Simulation summary

r²SCAN gives an O atom (bonded to 3 In and 1 Zn; 3.47 Å from the defect) at interstitial H (charge +1; as a hydroxyl; nearest metals Zn at 2.6 Å, In at 2.7 Å, Zn at 2.8 Å, In at 2.9 Å and In at 3.2 Å) in amorphous In-Zn oxide (In:Zn = 5:1) (remark: such values missed their lab check; a learned potential made the glass) a quadrupole coupling C_Q of ¹⁷O of -1.09 MHz and a field-gradient asymmetry η of 0.49.